Simulation summary

With PBEsol, we obtain for N diffusion along the Σ17 (530)[001] symmetric tilt grain boundary in bcc Mo (remark: the same calculation in r2SCAN missed its lab check) a segregation energy from its most stable site in bulk Mo (negative if bound) of -1.89 eV.